Relaxed structures from a DFT study of an adlayer of NH3 on Al/Cu-terminated η2-CuAl(001) (axes b < c < a)

They can include metastable forms and reference structures, such as a clean host or a free molecule. Learned potentials proposed many of the starting structures, and made any amorphous part.

A slab (Al60Cu55H15N5), relaxed in rev-vdW-DF2 with the first 80 atoms held:
135
Lattice="11.861 0 0 -5.7262 10.3872 0 0 0 27.5" pbc="T T F"
Al 3.222 1.439 6
Cu 5.719 1.651 6.026
Al -0.295 3.516 6
Cu 2.202 3.728 6.026
Al 8.048 5.594 6
Cu -1.315 5.806 6.026
Al 4.531 7.671 6
Cu 7.028 7.883 6.026
Al 1.013 9.749 6
Cu 3.511 9.961 6.026
Al 8.217 1.863 6.053
Al 4.699 3.94 6.053
Al 1.182 6.018 6.053
Al -2.335 8.095 6.053
Al 6.008 10.173 6.053
Cu 1.074 1.818 7.314
Cu 9.417 3.895 7.314
Cu 5.9 5.973 7.314
Cu 2.382 8.05 7.314
Cu -1.135 10.128 7.314
Cu 10.333 1.429 7.399
Cu 6.815 3.507 7.399
Cu 3.298 5.584 7.399
Cu -0.219 7.662 7.399
Cu -3.737 9.739 7.399
Al 5.745 1.694 8.638
Al 2.228 3.772 8.638
Al -1.29 5.849 8.638
Al 7.054 7.926 8.638
Al 3.536 10.004 8.638
Al 2.954 0.985 8.86
Al -0.563 3.063 8.86
Al 7.78 5.14 8.86
Al 4.263 7.217 8.86
Al 0.745 9.295 8.86
Al 0.163 0.276 9.083
Al 8.507 2.353 9.083
Al 4.989 4.431 9.083
Al 1.472 6.508 9.083
Al -2.046 8.586 9.083
Cu 7.436 0.541 10.321
Cu 3.919 2.618 10.321
Cu 0.401 4.696 10.321
Cu -3.116 6.773 10.321
Cu 5.227 8.851 10.321
Cu 4.834 0.152 10.406
Cu 1.317 2.229 10.406
Cu -2.201 4.307 10.406
Cu 6.143 6.384 10.406
Cu 2.625 8.462 10.406
Al 9.552 0.107 11.668
Cu 0.189 0.319 11.694
Al 2.686 0.531 11.72
Al 6.035 2.185 11.668
Cu 8.532 2.397 11.694
Al -0.832 2.608 11.72
Al 2.517 4.262 11.668
Cu 5.015 4.474 11.694
Al 7.512 4.686 11.72
Al -1 6.34 11.668
Cu 1.497 6.551 11.694
Al 3.995 6.763 11.72
Al -4.518 8.417 11.668
Cu -2.02 8.629 11.694
Al 0.477 8.841 11.72
Cu 7.404 0.486 12.982
Cu 3.886 2.564 12.982
Cu 0.369 4.641 12.982
Cu -3.148 6.718 12.982
Cu 5.195 8.796 12.982
Cu 4.802 0.097 13.067
Cu 1.284 2.175 13.067
Cu -2.233 4.252 13.067
Cu 6.111 6.33 13.067
Cu 2.593 8.407 13.067
Al 0.214 0.362 14.305
Al 8.557 2.44 14.305
Al 5.04 4.517 14.305
Al 1.523 6.595 14.305
Al -1.995 8.672 14.305
Al 5.781 1.756 14.522
Al 2.264 3.832 14.522
Al -1.251 5.914 14.517
Al 7.087 7.982 14.532
Al 3.575 10.068 14.519
Al 2.974 1.018 14.737
Al -0.544 3.099 14.742
Al 7.802 5.171 14.736
Al 4.278 7.251 14.735
Al 0.767 9.329 14.742
Cu 7.675 0.946 16.104
Cu 10.241 1.275 16.086
Cu 4.157 3.022 16.106
Cu 6.724 3.351 16.082
Cu 0.642 5.101 16.105
Cu 3.206 5.428 16.081
Cu -2.878 7.179 16.104
Cu -0.311 7.505 16.088
Cu 5.468 9.255 16.105
Cu -3.826 9.586 16.079
Cu 3.025 1.105 17.227
Cu -0.488 3.185 17.234
Cu 7.85 5.265 17.224
Cu 4.338 7.337 17.22
Cu 0.816 9.419 17.233
Al 0.524 0.885 17.321
Al 5.471 1.228 17.259
Al 8.869 2.969 17.31
Al 1.952 3.306 17.26
Al 5.351 5.043 17.316
Al -1.563 5.386 17.25
Al 1.837 7.122 17.307
Al 6.781 7.466 17.282
Al -1.683 9.194 17.32
Al 3.262 9.54 17.252
N 4.968 4.377 19.245
N 0.151 0.234 19.252
H 7.998 1.511 19.285
N 8.534 2.395 19.276
H 0.936 5.691 19.291
N 1.515 6.546 19.276
H -3.051 8.197 19.277
N -2.087 8.573 19.256
H 10.997 0.144 19.399
H 5.39 3.445 19.374
H 3.953 4.247 19.369
H -5.185 9.673 19.37
H -1.467 7.804 19.538
H 2.411 6.356 19.74
H 9.427 2.259 19.763
H 8.006 3.119 19.776
H 1.042 7.295 19.795
H -1.998 9.346 19.926
H 0.552 0.865 19.956
H 5.328 5.024 19.957

A slab (Al60Cu55H21N7), relaxed in rev-vdW-DF2 with the first 80 atoms held:
143
Lattice="11.861 0 0 -5.7262 10.3872 0 0 0 27.5" pbc="T T F"
Al 3.222 1.439 6
Cu 5.719 1.651 6.026
Al -0.295 3.516 6
Cu 2.202 3.728 6.026
Al 8.048 5.594 6
Cu -1.315 5.806 6.026
Al 4.531 7.671 6
Cu 7.028 7.883 6.026
Al 1.013 9.749 6
Cu 3.511 9.961 6.026
Al 8.217 1.863 6.053
Al 4.699 3.94 6.053
Al 1.182 6.018 6.053
Al -2.335 8.095 6.053
Al 6.008 10.173 6.053
Cu 1.074 1.818 7.314
Cu 9.417 3.895 7.314
Cu 5.9 5.973 7.314
Cu 2.382 8.05 7.314
Cu -1.135 10.128 7.314
Cu 10.333 1.429 7.399
Cu 6.815 3.507 7.399
Cu 3.298 5.584 7.399
Cu -0.219 7.662 7.399
Cu -3.737 9.739 7.399
Al 5.745 1.694 8.638
Al 2.228 3.772 8.638
Al -1.29 5.849 8.638
Al 7.054 7.926 8.638
Al 3.536 10.004 8.638
Al 2.954 0.985 8.86
Al -0.563 3.063 8.86
Al 7.78 5.14 8.86
Al 4.263 7.217 8.86
Al 0.745 9.295 8.86
Al 0.163 0.276 9.083
Al 8.507 2.353 9.083
Al 4.989 4.431 9.083
Al 1.472 6.508 9.083
Al -2.046 8.586 9.083
Cu 7.436 0.541 10.321
Cu 3.919 2.618 10.321
Cu 0.401 4.696 10.321
Cu -3.116 6.773 10.321
Cu 5.227 8.851 10.321
Cu 4.834 0.152 10.406
Cu 1.317 2.229 10.406
Cu -2.201 4.307 10.406
Cu 6.143 6.384 10.406
Cu 2.625 8.462 10.406
Al 9.552 0.107 11.668
Cu 0.189 0.319 11.694
Al 2.686 0.531 11.72
Al 6.035 2.185 11.668
Cu 8.532 2.397 11.694
Al -0.832 2.608 11.72
Al 2.517 4.262 11.668
Cu 5.015 4.474 11.694
Al 7.512 4.686 11.72
Al -1 6.34 11.668
Cu 1.497 6.551 11.694
Al 3.995 6.763 11.72
Al -4.518 8.417 11.668
Cu -2.02 8.629 11.694
Al 0.477 8.841 11.72
Cu 7.404 0.486 12.982
Cu 3.886 2.564 12.982
Cu 0.369 4.641 12.982
Cu -3.148 6.718 12.982
Cu 5.195 8.796 12.982
Cu 4.802 0.097 13.067
Cu 1.284 2.175 13.067
Cu -2.233 4.252 13.067
Cu 6.111 6.33 13.067
Cu 2.593 8.407 13.067
Al 0.214 0.362 14.305
Al 8.557 2.44 14.305
Al 5.04 4.517 14.305
Al 1.523 6.595 14.305
Al -1.995 8.672 14.305
Al 5.792 1.773 14.508
Al 2.261 3.834 14.54
Al -1.258 5.906 14.534
Al 7.088 7.982 14.534
Al 3.575 10.063 14.54
Al 2.973 1.02 14.734
Al -0.534 3.078 14.705
Al 7.787 5.152 14.708
Al 4.262 7.25 14.705
Al 0.767 9.329 14.734
Cu 7.679 0.959 16.146
Cu 10.239 1.292 16.072
Cu 4.168 3.033 16.146
Cu 6.718 3.341 16.098
Cu 0.645 5.131 16.14
Cu 3.223 5.435 16.072
Cu -2.87 7.19 16.144
Cu -0.292 7.502 16.061
Cu 5.492 9.275 16.14
Cu -3.841 9.598 16.061
Al -1.622 9.302 17.122
Cu 3.019 1.121 17.231
Cu -0.489 3.22 17.176
Cu 7.85 5.258 17.184
Cu 4.366 7.358 17.175
Cu 0.834 9.416 17.232
Al 0.529 0.929 17.276
Al 5.524 1.319 17.346
Al 8.888 3.006 17.317
Al 1.957 3.341 17.308
Al 5.377 5.08 17.318
Al 1.867 7.144 17.276
Al 3.29 9.559 17.308
Al -1.552 5.436 17.352
Al 6.819 7.498 17.352
N 0.175 0.676 19.324
H 8.47 1.364 19.334
N 8.704 2.373 19.302
H 4.142 3.918 19.333
N 4.915 4.608 19.303
N -1.32 6.064 19.323
N 1.83 6.712 19.326
N 7.26 7.988 19.328
H -1.12 7.079 19.36
H -3.805 8.646 19.373
H 11.19 0.112 19.509
N 5.533 1.335 19.479
H 1.75 5.698 19.513
H 0.014 1.641 19.646
H 2.757 7.039 19.636
H 5.952 0.419 19.707
H 4.529 1.273 19.71
H 9.612 2.511 19.765
H 8.009 2.919 19.832
H 5.729 4.258 19.828
H -0.596 5.538 19.831
H 4.601 5.468 19.771
H -2.22 5.892 19.792
H 7.537 7.108 19.784
H 6.452 8.366 19.842
H 0.975 0.31 19.856
H 1.129 7.234 19.867
H 5.964 2.049 20.083

A slab (Al60Cu55H21N7), relaxed in rev-vdW-DF2 with the first 80 atoms held:
143
Lattice="11.861 0 0 -5.7262 10.3872 0 0 0 27.5" pbc="T T F"
Al 3.222 1.439 6
Cu 5.719 1.651 6.026
Al -0.295 3.516 6
Cu 2.202 3.728 6.026
Al 8.048 5.594 6
Cu -1.315 5.806 6.026
Al 4.531 7.671 6
Cu 7.028 7.883 6.026
Al 1.013 9.749 6
Cu 3.511 9.961 6.026
Al 8.217 1.863 6.053
Al 4.699 3.94 6.053
Al 1.182 6.018 6.053
Al -2.335 8.095 6.053
Al 6.008 10.173 6.053
Cu 1.074 1.818 7.314
Cu 9.417 3.895 7.314
Cu 5.9 5.973 7.314
Cu 2.382 8.05 7.314
Cu -1.135 10.128 7.314
Cu 10.333 1.429 7.399
Cu 6.815 3.507 7.399
Cu 3.298 5.584 7.399
Cu -0.219 7.662 7.399
Cu -3.737 9.739 7.399
Al 5.745 1.694 8.638
Al 2.228 3.772 8.638
Al -1.29 5.849 8.638
Al 7.054 7.926 8.638
Al 3.536 10.004 8.638
Al 2.954 0.985 8.86
Al -0.563 3.063 8.86
Al 7.78 5.14 8.86
Al 4.263 7.217 8.86
Al 0.745 9.295 8.86
Al 0.163 0.276 9.083
Al 8.507 2.353 9.083
Al 4.989 4.431 9.083
Al 1.472 6.508 9.083
Al -2.046 8.586 9.083
Cu 7.436 0.541 10.321
Cu 3.919 2.618 10.321
Cu 0.401 4.696 10.321
Cu -3.116 6.773 10.321
Cu 5.227 8.851 10.321
Cu 4.834 0.152 10.406
Cu 1.317 2.229 10.406
Cu -2.201 4.307 10.406
Cu 6.143 6.384 10.406
Cu 2.625 8.462 10.406
Al 9.552 0.107 11.668
Cu 0.189 0.319 11.694
Al 2.686 0.531 11.72
Al 6.035 2.185 11.668
Cu 8.532 2.397 11.694
Al -0.832 2.608 11.72
Al 2.517 4.262 11.668
Cu 5.015 4.474 11.694
Al 7.512 4.686 11.72
Al -1 6.34 11.668
Cu 1.497 6.551 11.694
Al 3.995 6.763 11.72
Al -4.518 8.417 11.668
Cu -2.02 8.629 11.694
Al 0.477 8.841 11.72
Cu 7.404 0.486 12.982
Cu 3.886 2.564 12.982
Cu 0.369 4.641 12.982
Cu -3.148 6.718 12.982
Cu 5.195 8.796 12.982
Cu 4.802 0.097 13.067
Cu 1.284 2.175 13.067
Cu -2.233 4.252 13.067
Cu 6.111 6.33 13.067
Cu 2.593 8.407 13.067
Al 0.214 0.362 14.305
Al 8.557 2.44 14.305
Al 5.04 4.517 14.305
Al 1.523 6.595 14.305
Al -1.995 8.672 14.305
Al 5.793 1.763 14.515
Al 2.267 3.834 14.518
Al -1.255 5.914 14.518
Al 7.09 8.002 14.515
Al 3.561 10.046 14.56
Al 2.954 1.022 14.736
Al -0.548 3.088 14.706
Al 7.813 5.158 14.736
Al 4.273 7.243 14.708
Al 0.763 9.316 14.708
Cu 7.685 0.955 16.142
Cu 10.247 1.285 16.072
Cu 4.173 3.016 16.126
Cu 6.716 3.343 16.097
Cu 0.647 5.111 16.094
Cu 3.209 5.43 16.062
Cu -2.891 7.188 16.127
Cu -0.311 7.508 16.062
Cu 5.47 9.269 16.142
Cu -3.832 9.573 16.097
Cu 3.026 1.091 17.233
Cu -0.476 3.21 17.169
Cu 7.838 5.254 17.233
Cu 4.306 7.357 17.18
Cu 0.847 9.4 17.18
Al 0.529 0.902 17.293
Al 5.492 1.24 17.308
Al 8.878 2.977 17.293
Al 1.969 3.299 17.253
Al 5.356 5.072 17.311
Al -1.579 5.394 17.253
Al 1.831 7.116 17.324
Al 6.779 7.487 17.309
Al -1.661 9.216 17.311
Al 3.279 9.568 17.364
N 1.41 6.405 19.24
N 5.771 1.657 19.331
H 3.98 4.036 19.335
N 4.726 4.756 19.308
H 1.8 5.455 19.349
H 0.39 6.289 19.348
H -1.907 7.514 19.337
N 7.003 7.921 19.337
N -1.635 8.515 19.308
N 0.161 0.72 19.357
N 8.903 2.563 19.357
H 6.214 2.568 19.503
H 4.297 5.667 19.531
H -0.631 8.579 19.534
H -4.274 8.746 19.524
H 11.174 0.169 19.571
H 8.832 1.553 19.569
H 0.001 1.7 19.629
H 9.84 2.897 19.624
H 6.364 0.912 19.727
H 6.063 8.077 19.729
H 4.853 1.635 19.798
H 7.423 7.1 19.797
H 0.954 0.388 19.922
H 8.232 3.094 19.929
H 5.433 4.562 20.031
H 1.77 7.015 19.985
H -2.148 9.043 20.029

A slab (Al60Cu55H21N7), relaxed in rev-vdW-DF2 with the first 80 atoms held:
143
Lattice="11.861 0 0 -5.7262 10.3872 0 0 0 27.5" pbc="T T F"
Al 3.222 1.439 6
Cu 5.719 1.651 6.026
Al -0.295 3.516 6
Cu 2.202 3.728 6.026
Al 8.048 5.594 6
Cu -1.315 5.806 6.026
Al 4.531 7.671 6
Cu 7.028 7.883 6.026
Al 1.013 9.749 6
Cu 3.511 9.961 6.026
Al 8.217 1.863 6.053
Al 4.699 3.94 6.053
Al 1.182 6.018 6.053
Al -2.335 8.095 6.053
Al 6.008 10.173 6.053
Cu 1.074 1.818 7.314
Cu 9.417 3.895 7.314
Cu 5.9 5.973 7.314
Cu 2.382 8.05 7.314
Cu -1.135 10.128 7.314
Cu 10.333 1.429 7.399
Cu 6.815 3.507 7.399
Cu 3.298 5.584 7.399
Cu -0.219 7.662 7.399
Cu -3.737 9.739 7.399
Al 5.745 1.694 8.638
Al 2.228 3.772 8.638
Al -1.29 5.849 8.638
Al 7.054 7.926 8.638
Al 3.536 10.004 8.638
Al 2.954 0.985 8.86
Al -0.563 3.063 8.86
Al 7.78 5.14 8.86
Al 4.263 7.217 8.86
Al 0.745 9.295 8.86
Al 0.163 0.276 9.083
Al 8.507 2.353 9.083
Al 4.989 4.431 9.083
Al 1.472 6.508 9.083
Al -2.046 8.586 9.083
Cu 7.436 0.541 10.321
Cu 3.919 2.618 10.321
Cu 0.401 4.696 10.321
Cu -3.116 6.773 10.321
Cu 5.227 8.851 10.321
Cu 4.834 0.152 10.406
Cu 1.317 2.229 10.406
Cu -2.201 4.307 10.406
Cu 6.143 6.384 10.406
Cu 2.625 8.462 10.406
Al 9.552 0.107 11.668
Cu 0.189 0.319 11.694
Al 2.686 0.531 11.72
Al 6.035 2.185 11.668
Cu 8.532 2.397 11.694
Al -0.832 2.608 11.72
Al 2.517 4.262 11.668
Cu 5.015 4.474 11.694
Al 7.512 4.686 11.72
Al -1 6.34 11.668
Cu 1.497 6.551 11.694
Al 3.995 6.763 11.72
Al -4.518 8.417 11.668
Cu -2.02 8.629 11.694
Al 0.477 8.841 11.72
Cu 7.404 0.486 12.982
Cu 3.886 2.564 12.982
Cu 0.369 4.641 12.982
Cu -3.148 6.718 12.982
Cu 5.195 8.796 12.982
Cu 4.802 0.097 13.067
Cu 1.284 2.175 13.067
Cu -2.233 4.252 13.067
Cu 6.111 6.33 13.067
Cu 2.593 8.407 13.067
Al 0.214 0.362 14.305
Al 8.557 2.44 14.305
Al 5.04 4.517 14.305
Al 1.523 6.595 14.305
Al -1.995 8.672 14.305
Al 5.791 1.751 14.52
Al 2.273 3.85 14.496
Al -1.263 5.914 14.525
Al 7.082 7.996 14.537
Al 3.582 10.058 14.539
Al 2.961 1.023 14.74
Al -0.535 3.085 14.735
Al 7.811 5.15 14.705
Al 4.277 7.24 14.715
Al 0.738 9.329 14.706
Cu 7.704 0.942 16.127
Cu 10.243 1.272 16.101
Cu 4.171 3.016 16.093
Cu 6.72 3.35 16.073
Cu 0.629 5.111 16.098
Cu 3.205 5.424 16.065
Cu -2.893 7.202 16.126
Cu -0.308 7.505 16.068
Cu -3.829 9.585 16.106
Cu 5.473 9.266 16.181
Cu 3.057 1.105 17.236
Cu -0.508 3.208 17.225
Al 1.945 3.291 17.187
Cu 7.825 5.279 17.168
Cu 4.321 7.321 17.199
Cu 0.847 9.4 17.172
Al 0.529 0.897 17.303
Al 5.507 1.221 17.267
Al 8.871 2.984 17.291
Al 5.352 5.052 17.34
Al -1.591 5.413 17.277
Al -1.666 9.207 17.298
Al 1.842 7.121 17.35
Al 6.776 7.501 17.354
Al 3.296 9.553 17.356
H 4.152 3.613 19.13
H 1.764 5.346 19.243
N 1.421 6.321 19.235
N 8.327 2.818 19.323
N 4.827 4.391 19.252
N -1.551 8.658 19.328
H 7.496 2.212 19.433
H 0.4 6.247 19.377
N 7.151 7.842 19.377
N 3.433 10.057 19.372
N 0.521 0.88 19.458
H 8.049 3.796 19.506
H -1.734 7.648 19.458
H -0.548 8.83 19.504
H 9.728 0.504 19.566
H -4.25 8.738 19.586
H 1.526 0.964 19.686
H 0.1 1.793 19.698
H 7.751 7.069 19.702
H 2.471 10.217 19.709
H 5.603 4.049 19.832
H 4.366 5.159 19.757
H 6.258 7.798 19.891
H 3.829 9.256 19.887
H 9.041 2.568 20.02
H 1.84 6.834 20.022
H -2.081 9.207 20.016
H 0.104 0.155 20.061

A slab (Al60Cu55H21N7), relaxed in rev-vdW-DF2 with the first 80 atoms held:
143
Lattice="11.861 0 0 -5.7262 10.3872 0 0 0 27.5" pbc="T T F"
Al 3.222 1.439 6
Cu 5.719 1.651 6.026
Al -0.295 3.516 6
Cu 2.202 3.728 6.026
Al 8.048 5.594 6
Cu -1.315 5.806 6.026
Al 4.531 7.671 6
Cu 7.028 7.883 6.026
Al 1.013 9.749 6
Cu 3.511 9.961 6.026
Al 8.217 1.863 6.053
Al 4.699 3.94 6.053
Al 1.182 6.018 6.053
Al -2.335 8.095 6.053
Al 6.008 10.173 6.053
Cu 1.074 1.818 7.314
Cu 9.417 3.895 7.314
Cu 5.9 5.973 7.314
Cu 2.382 8.05 7.314
Cu -1.135 10.128 7.314
Cu 10.333 1.429 7.399
Cu 6.815 3.507 7.399
Cu 3.298 5.584 7.399
Cu -0.219 7.662 7.399
Cu -3.737 9.739 7.399
Al 5.745 1.694 8.638
Al 2.228 3.772 8.638
Al -1.29 5.849 8.638
Al 7.054 7.926 8.638
Al 3.536 10.004 8.638
Al 2.954 0.985 8.86
Al -0.563 3.063 8.86
Al 7.78 5.14 8.86
Al 4.263 7.217 8.86
Al 0.745 9.295 8.86
Al 0.163 0.276 9.083
Al 8.507 2.353 9.083
Al 4.989 4.431 9.083
Al 1.472 6.508 9.083
Al -2.046 8.586 9.083
Cu 7.436 0.541 10.321
Cu 3.919 2.618 10.321
Cu 0.401 4.696 10.321
Cu -3.116 6.773 10.321
Cu 5.227 8.851 10.321
Cu 4.834 0.152 10.406
Cu 1.317 2.229 10.406
Cu -2.201 4.307 10.406
Cu 6.143 6.384 10.406
Cu 2.625 8.462 10.406
Al 9.552 0.107 11.668
Cu 0.189 0.319 11.694
Al 2.686 0.531 11.72
Al 6.035 2.185 11.668
Cu 8.532 2.397 11.694
Al -0.832 2.608 11.72
Al 2.517 4.262 11.668
Cu 5.015 4.474 11.694
Al 7.512 4.686 11.72
Al -1 6.34 11.668
Cu 1.497 6.551 11.694
Al 3.995 6.763 11.72
Al -4.518 8.417 11.668
Cu -2.02 8.629 11.694
Al 0.477 8.841 11.72
Cu 7.404 0.486 12.982
Cu 3.886 2.564 12.982
Cu 0.369 4.641 12.982
Cu -3.148 6.718 12.982
Cu 5.195 8.796 12.982
Cu 4.802 0.097 13.067
Cu 1.284 2.175 13.067
Cu -2.233 4.252 13.067
Cu 6.111 6.33 13.067
Cu 2.593 8.407 13.067
Al 0.214 0.362 14.305
Al 8.557 2.44 14.305
Al 5.04 4.517 14.305
Al 1.523 6.595 14.305
Al -1.995 8.672 14.305
Al -1.248 5.923 14.534
Al 7.101 8.008 14.542
Al 3.58 10.075 14.535
Al 5.768 1.737 14.562
Al 2.254 3.812 14.564
Al 2.963 1 14.71
Al -0.562 3.089 14.704
Al 7.808 5.189 14.734
Al 4.292 7.265 14.735
Al 0.768 9.309 14.705
Cu 6.754 3.369 16.024
Cu 3.206 5.464 16.028
Cu 10.286 1.271 16.068
Cu -0.336 7.544 16.07
Cu -3.818 9.602 16.115
Cu 7.702 0.988 16.174
Cu 4.186 3.072 16.167
Cu 0.664 5.146 16.174
Cu -2.861 7.215 16.206
Cu 5.491 9.287 16.206
Al 5.458 5.221 17.019
Al 8.982 3.09 17.103
Al 1.886 7.277 17.11
Cu 3.06 1.168 17.195
Cu -0.441 3.21 17.183
Cu 0.814 9.473 17.184
Al 0.59 0.962 17.304
Cu 7.888 5.275 17.252
Cu 4.331 7.377 17.253
Al -1.655 9.29 17.306
Al 5.525 1.33 17.425
Al 2.014 3.406 17.429
Al -1.495 5.49 17.386
Al 6.852 7.583 17.41
Al 3.322 9.65 17.388
H 6.477 3.109 19.055
H 3.35 4.892 19.079
N 0.27 0.621 19.344
N 5.962 2.232 19.262
N 2.567 4.24 19.268
N -0.976 5.685 19.409
N -1.789 8.872 19.354
N 3.216 10.236 19.402
H 9.105 0.861 19.523
H -0.646 4.726 19.608
H -0.191 6.339 19.559
N 6.842 7.573 19.554
H -2.348 8.044 19.598
H 2.218 10.041 19.586
H 5.934 10.118 19.556
H -0.303 1.403 19.694
H 1.825 4.794 19.714
H -0.824 8.746 19.698
H 1.176 0.649 19.834
H 5.091 2.475 19.752
H 7.26 6.654 19.777
H 5.835 7.502 19.776
H -2.186 9.697 19.828
H 6.534 1.668 19.903
H 2.875 3.524 19.94
H -1.736 5.894 20.073
H 3.768 9.709 20.095
H 7.264 8.282 20.176

A slab (Al60Cu55H24N8), relaxed in rev-vdW-DF2 with the first 80 atoms held:
147
Lattice="11.861 0 0 -5.7262 10.3872 0 0 0 27.5" pbc="T T F"
Al 3.222 1.439 6
Cu 5.719 1.651 6.026
Al -0.295 3.516 6
Cu 2.202 3.728 6.026
Al 8.048 5.594 6
Cu -1.315 5.806 6.026
Al 4.531 7.671 6
Cu 7.028 7.883 6.026
Al 1.013 9.749 6
Cu 3.511 9.961 6.026
Al 8.217 1.863 6.053
Al 4.699 3.94 6.053
Al 1.182 6.018 6.053
Al -2.335 8.095 6.053
Al 6.008 10.173 6.053
Cu 1.074 1.818 7.314
Cu 9.417 3.895 7.314
Cu 5.9 5.973 7.314
Cu 2.382 8.05 7.314
Cu -1.135 10.128 7.314
Cu 10.333 1.429 7.399
Cu 6.815 3.507 7.399
Cu 3.298 5.584 7.399
Cu -0.219 7.662 7.399
Cu -3.737 9.739 7.399
Al 5.745 1.694 8.638
Al 2.228 3.772 8.638
Al -1.29 5.849 8.638
Al 7.054 7.926 8.638
Al 3.536 10.004 8.638
Al 2.954 0.985 8.86
Al -0.563 3.063 8.86
Al 7.78 5.14 8.86
Al 4.263 7.217 8.86
Al 0.745 9.295 8.86
Al 0.163 0.276 9.083
Al 8.507 2.353 9.083
Al 4.989 4.431 9.083
Al 1.472 6.508 9.083
Al -2.046 8.586 9.083
Cu 7.436 0.541 10.321
Cu 3.919 2.618 10.321
Cu 0.401 4.696 10.321
Cu -3.116 6.773 10.321
Cu 5.227 8.851 10.321
Cu 4.834 0.152 10.406
Cu 1.317 2.229 10.406
Cu -2.201 4.307 10.406
Cu 6.143 6.384 10.406
Cu 2.625 8.462 10.406
Al 9.552 0.107 11.668
Cu 0.189 0.319 11.694
Al 2.686 0.531 11.72
Al 6.035 2.185 11.668
Cu 8.532 2.397 11.694
Al -0.832 2.608 11.72
Al 2.517 4.262 11.668
Cu 5.015 4.474 11.694
Al 7.512 4.686 11.72
Al -1 6.34 11.668
Cu 1.497 6.551 11.694
Al 3.995 6.763 11.72
Al -4.518 8.417 11.668
Cu -2.02 8.629 11.694
Al 0.477 8.841 11.72
Cu 7.404 0.486 12.982
Cu 3.886 2.564 12.982
Cu 0.369 4.641 12.982
Cu -3.148 6.718 12.982
Cu 5.195 8.796 12.982
Cu 4.802 0.097 13.067
Cu 1.284 2.175 13.067
Cu -2.233 4.252 13.067
Cu 6.111 6.33 13.067
Cu 2.593 8.407 13.067
Al 0.214 0.362 14.305
Al 8.557 2.44 14.305
Al 5.04 4.517 14.305
Al 1.523 6.595 14.305
Al -1.995 8.672 14.305
Al 5.791 1.774 14.532
Al 2.275 3.85 14.532
Al -1.253 5.906 14.547
Al 3.568 10.063 14.547
Al 7.074 7.962 14.561
Al 2.98 1.03 14.724
Al -0.535 3.09 14.722
Al 7.791 5.148 14.695
Al 4.264 7.231 14.695
Al 0.755 9.333 14.721
Cu -3.817 9.604 16.021
Cu 10.217 1.313 16.062
Cu 6.719 3.369 16.102
Cu 3.223 5.434 16.102
Cu -2.853 7.215 16.147
Cu -0.266 7.504 16.061
Cu 5.487 9.295 16.147
Cu 7.697 0.987 16.191
Cu 4.175 3.053 16.198
Cu 0.666 5.139 16.191
Al 0.592 1.05 17.065
Al -1.575 9.336 17.063
Cu 3.035 1.123 17.224
Cu -0.491 3.234 17.216
Cu 7.852 5.32 17.165
Cu 4.385 7.368 17.165
Cu 0.86 9.441 17.216
Al 8.887 3.061 17.291
Al 5.392 5.114 17.309
Al 1.907 7.184 17.291
Al 5.539 1.343 17.393
Al 2.018 3.421 17.393
Al -1.529 5.467 17.388
Al 6.837 7.561 17.426
Al 3.316 9.61 17.388
N 8.722 2.602 19.332
N 5.151 4.706 19.346
N 1.58 6.813 19.33
N -4.492 8.46 19.251
H -3.47 8.608 19.275
H -4.893 9.41 19.299
H 10.485 0.267 19.371
N -1.586 6.242 19.358
H -1.315 7.242 19.366
N 4.015 9.935 19.359
N 5.59 1.295 19.547
H 8.216 1.725 19.515
N 1.949 3.444 19.548
H 4.635 3.837 19.538
H 1.052 5.948 19.506
H -2.602 6.187 19.542
H 4.455 9.019 19.548
H 6.101 0.413 19.731
H 9.68 2.527 19.708
H 0.93 3.47 19.73
H 1.055 7.616 19.707
H 4.603 1.109 19.789
H 2.258 2.488 19.791
H 8.25 3.371 19.83
H 6.083 4.651 19.783
H 4.655 5.498 19.783
H 2.48 6.764 19.83
H -1.103 5.747 20.121
H 7.086 7.936 20.091
H 3.343 10.121 20.118
H 5.949 2.022 20.186
H 2.414 4.107 20.187
